1. InNi4Pd (space group F-43m, #216): hybrid DFT (HSE06) N(E) within ~0.4 eV of E_F 0.585 states/eV per atom
2. AgPd (space group P-6m2, #187), neutral silver-on-palladium antisite (Ag_Pd), 36-atom supercell: TM N(E) within ~0.4 eV of E_F 0.484 states/eV per atom
3. Ca4Pd4As3P (space group Fmm2): DFT-PBEsol N(E) within ~0.4 eV of E_F 0.447 states/eV per atom, CaPdAs–CaPdP mixing energy (P-6m2 endmembers as reference) 0.896 meV atom⁻¹
4. Ga3Ca5 (space group Fmmm, #69), neutral vacancy on the calcium sublattice (V_Ca) (site 1 of 3), 32-atom supercell: DFT-PBEsol (remark: doubtful: the average over energy may be far from the value at the Fermi level itself, and can even change the other way) N(E) within ~0.4 eV of E_F 0.879 states/eV per atom
5. WTa8 (space group I4/mmm, #139), neutral interstitial nitrogen (N_i), 27-atom supercell: DFT-PBEsol N(E) within ~0.4 eV of E_F 1.005 states/eV per atom
6. In10NiLa2 (space group I4/mmm, #139), neutral vacancy on the lanthanum sublattice (V_La), 26-atom supercell: optPBE-vdW (remark: doubtful) N(E) within ~0.4 eV of E_F 0.374 states/eV per atom
7. Sc3MgN (space group P1, #1), neutral vacancy on the scandium sublattice (V_Sc) (site 3 of 6), 30-atom supercell: v2-sregTM N(E) within ~0.4 eV of E_F 0.952 states/eV per atom
8. LaRh6Se8 (space group R-3), neutral C interstitial, 30-atom cell: DFT (r2SCAN) N(E) within ~0.4 eV of E_F 0.390 states/eV per atom
9. Bi4InBa (space group F-43m, #216), magnesium on the indium site (Mg_In), on 1 of 4 sublattice sites: DFT (r2SCAN) (remark: doubtful) N(E) within ~0.4 eV of E_F 0.561 states/eV per atom
10. Ni3AuC (space group Pm-3m): vdW-DF-cx N(E) within ~0.4 eV of E_F 0.885 states/eV per atom
11. B2 CuPd: r2SCAN+SOC N(E) within ~0.4 eV of E_F 1.035 states/eV per atom
12. Sn4HgPt3La2 (space group P-4m2, #115): DFT (r2SCAN) N(E) within ~0.4 eV of E_F 0.372 states/eV per atom